Within DFT-HSE06, Ru substituting for Pd in pyrite-type PdN2 [Pa-3] (1 in 16) is found to have a computed electronic gap between occupied and empty levels of 0.000 eV.
Ge on the Ga site (Ge_{Ga}) in ordered In0.5Ga0.5P0.5Sb0.5 [P3m1] (with 11.1% germanium) was studied in DFT (LDA), where its computed electronic gap between occupied and empty levels equals 0.000 eV.
Within DD-r²SCANH, N on the O site (N_{O}) in Sr2OBr2 [Ibam] (site fraction 1/6) is found to have a computed electronic gap between occupied and empty levels of 4.008 eV, a total magnetic moment per cell of 1 μB and a maximum site-projected spin moment of 0.812 μB.
Within B3PW91, vanadium on the Ti site in LiNbO3-type magnesium titanium trioxide [R3c] (site fraction 1/8) is found to have a computed electronic gap between occupied and empty levels of 2.699 eV, a total magnetic moment per cell of 1 μB and a maximum site-projected spin moment of 0.936 μB.
A neutral missing Ge atom (V_{Ge}) in ordered Mg2Si0.25Ge0.75 [Pm-3m] (24 atoms/cell) was studied in DFT-HSE06 (remark: doubtful: a hybrid seldom loses a moment, so this one has probably kept a false state from its start), where its computed electronic gap between occupied and empty levels equals 0.000 eV, its total magnetic moment per cell equals 0.000 μB and its maximum site-projected spin moment equals 0.000 μB.
A neutral interstitial B atom (B_{i}) in Sn7Fe3 [Im-3m] (40 atoms/cell) was studied in DFT-r2SCAN, where its computed electronic gap between occupied and empty levels equals 0.000 eV.
Within PBEsol+U, a substitutional Co atom (Co_{Si}) in hexagonal diamond elemental silicon [P63/mmc] (site fraction 1/36) is found to have a computed electronic gap between occupied and empty levels of 0.000 eV.
Within B3PW91, Cu on the Ni site (Cu_{Ni}) in O1-nickel(IV) oxide [P-3m1] (site fraction 1/9) is found to have a computed electronic gap between occupied and empty levels of 0.000 eV, a total magnetic moment per cell of 1 μB and a maximum site-projected spin moment of 0.607 μB.
Within DFT-PBEsol, Co3Si7 [Im-3m] is found to have a computed electronic gap between occupied and empty levels of 0.150 eV.
Cu on the Cd site (Cu_{Cd}) in SnCdAg2STe3 [Cm] (site fraction 1/4) was studied in DFT-r2SCAN, where its computed electronic gap between occupied and empty levels equals 0.000 eV.
Within DFT-PBEsol, a neutral missing In atom (V_{In}) (site 1 of 2) in Al4GaIn2As7 [R3m] (42 atoms/cell) (remark: doubtful: it relaxed to a cell whose proportions differ from the given one's by over 8%) is found to have a computed electronic gap between occupied and empty levels of 0.000 eV.
Within evGW@r²SCAN, Ge substituting for B in BaBF5 [Pmn21] (1 in 4) is found to have a computed electronic gap between occupied and empty levels of 5.933 eV.